[r²SCAN+rVV10] Ba2Pt (space group R-3m): formation energy from the elements = -0.7 eV/atom
[DFT (r2SCAN)] Tl2(PF6)Cl (space group R-3m): formation energy from the elements = -2.4 eV/atom
[DFT (r2SCAN)] CeScSi-type GdTiGe: formation energy from the elements = -0.8 eV/atom
[DFT (r2SCAN)] BaCu5AgP2 (space group No. 123): formation energy from the elements = -0.4 eV/atom
[DFT (r2SCAN)] Fe6NiGa2 (space group No. 71): formation energy from the elements = -0.1 eV/atom
[DFT (r2SCAN)] YMg2ZnSn2 (space group No. 26): formation energy from the elements = -0.4 eV/atom
[DFT (r2SCAN)] BiCrPaO6 (space group P-31c): formation energy from the elements = -2.5 eV/atom
[DFT (r2SCAN)] Ca5Ti2N6 (space group No. 15): formation energy from the elements = -1.4 eV/atom
[DFT (r2SCAN)] YbAlO3 (space group No. 62): formation energy from the elements = -3.4 eV/atom
[DFT (r2SCAN)] Ti6Co5Cu (space group No. 71): formation energy from the elements = -0.3 eV/atom
[DFT (r2SCAN)] Sr6MgCu2 (space group Immm): formation energy from the elements = 0.0 eV/atom
[DFT (r2SCAN)] ordered Ba0.5Ca0.5ZnGa (space group No. 164): formation energy from the elements = -0.5 eV/atom
[DFT (r2SCAN)] Ti2SiC (space group P63/mmc): formation energy from the elements = -0.9 eV/atom
[DFT (r2SCAN)] TiAu6Al2 (space group No. 69): formation energy from the elements = -0.4 eV/atom
[r²SCAN+U] Na4Sc3VO8 (space group No. 166): formation energy from the elements = -3.0 eV/atom
[r²SCAN+rVV10] defect chalcopyrite ZnIn2Te4: formation energy from the elements = -0.5 eV/atom
[DFT (r2SCAN)] Pd8GaSn2 (space group No. 71): formation energy from the elements = -0.5 eV/atom
[r²SCAN+rVV10] KCeFeSe3 (space group No. 63): formation energy from the elements = -1.4 eV/atom
[DFT (r2SCAN)] Sr10TiRu4O20 (space group No. 139): formation energy from the elements = -2.6 eV/atom
[DFT (r2SCAN)] Ba2CuIrO6 (space group No. 87): formation energy from the elements = -1.8 eV/atom
[DFT (r2SCAN)] ZrTaIr6 (space group P4/mmm): formation energy from the elements = -0.8 eV/atom
[DFT (r2SCAN)] Ba3SrPt3 (space group No. 148): formation energy from the elements = -0.8 eV/atom
[DFT (r2SCAN)] bcc Fe (space group Im-3m): formation energy from the elements = 0.0 eV/atom
[DFT (r2SCAN)] BaPdAg2In4 (space group R-3m): formation energy from the elements = -0.4 eV/atom
[r²SCAN+U] HoFeTeO6 (space group P-31c): formation energy from the elements = -2.2 eV/atom
[r²SCAN+rVV10] C12H11FO4S (space group P-1): formation energy from the elements = -0.3 eV/atom
[DFT (r2SCAN)] Sc2ZrSnB (space group No. 123): formation energy from the elements = -0.6 eV/atom
[DFT (r2SCAN)] Ca6CuAg2 (space group Immm): formation energy from the elements = -0.1 eV/atom
[DFT (r2SCAN)] Rh3Ir2Zn (space group No. 123): formation energy from the elements = -0.1 eV/atom
[r²SCAN+rVV10] La5Sn2Se2 (space group Cmce): formation energy from the elements = -1.4 eV/atom
[DFT (r2SCAN)] HfZr4Rh (space group No. 12): formation energy from the elements = -0.2 eV/atom
[r²SCAN+U+rVV10] TlFe2PdBr8 (space group No. 8): formation energy from the elements = -0.6 eV/atom